DFT results

a single Mn adatom on bare TaC(100), unreacted with the surface / GGA-PBEsol (remark: the same calculation in r2SCAN+rVV10 missed its lab check) / adatom adsorption energy vs. free atom, sign chosen so that positive means bound 2.60 eV
a single W adatom on Si(100)-(2×1), with one Cl on each dimer atom, including any reaction with the surface / GGA-PBEsol (remark: the same calculation in r2SCAN+rVV10 missed its lab check; an atom lies within the surface; it reacts with the surface, and a lower structure may well be missing) / adatom adsorption energy vs. free atom, sign chosen so that positive means bound 6.31 eV
atomic Pt on a single PtSe2 sheet (1T polytype, isolated adatom), non-reacted adsorption configuration / HSE06+D3(BJ)//r2SCAN+rVV10 (remark: the same calculation in r2SCAN+rVV10 missed its lab check; rests on an intact structure that is metastable against reacting with the surface) / adatom adsorption energy vs. free atom, sign chosen so that positive means bound 2.92 eV
Mg monomer on the bare WC(0001) surface with W termination, non-reacted adsorption configuration / RPBE (remark: the same calculation in r2SCAN+rVV10 missed its lab check) / adatom adsorption energy vs. free atom, sign chosen so that positive means bound 1.28 eV
single Nb atom adsorbed on clean NiAl(110), non-reacted adsorption configuration / r2SCAN+rVV10 (remark: this method missed its lab check) / adatom adsorption energy vs. free atom, sign chosen so that positive means bound 4.30 eV
single Sb adatom on bare rutile TiO2(110), non-reacted adsorption configuration / HSE06+D3(BJ)//r2SCAN+rVV10 (remark: the same calculation in r2SCAN+rVV10 missed its lab check; the program warned about an electronic state; depends on the slab's thickness) / adatom adsorption energy vs. free atom, sign chosen so that positive means bound 0.80 eV
isolated Mg adatom on O-covered W(110) (0.5 ML O in threefold hollows, 2×1 structure), surface reaction allowed / GGA-PBEsol (remark: the same calculation in r2SCAN+rVV10 missed its lab check; it reacts with the surface, and a lower structure may well be missing) / adatom adsorption energy vs. free atom, sign chosen so that positive means bound 1.84 eV
a single Sb adatom on Mo(110), with half a layer of O in threefold hollows (2×1), including any reaction with the surface / GGA-PBEsol (remark: the same calculation in r2SCAN+rVV10 missed its lab check; it reacts with the surface, and a lower structure may well be missing) / adatom adsorption energy vs. free atom, sign chosen so that positive means bound 3.60 eV
a single Fe adatom on bare β-Si3N4(0001), unreacted with the surface / r2SCAN+rVV10 (remark: this method missed its lab check; the surface is metastable, as it has a lower form) / adatom adsorption energy vs. free atom, sign chosen so that positive means bound 4.83 eV